DFT results

With B2GP-PLYP-D3(BJ)//ωB97X-D3(BJ), we obtain for the dipolar dissociation (DD) channel e⁻ + PdCl2 → Cl⁻ + [PdCl]⁺ + e⁻ (gas phase) (remark: not checked against measurements) a thermodynamic threshold (T = 0 K) of 8.45 eV.

With B2GP-PLYP-D3(BJ)//ωB97X-D3(BJ), we obtain for the gas-phase ion-pair formation e⁻ + SiF3(NHtBu) → SiF3⁻ + NHtBu⁺ (rearranged) + e⁻ (remark: not checked against measurements) a thermodynamic threshold (T = 0 K) of 7.46 eV.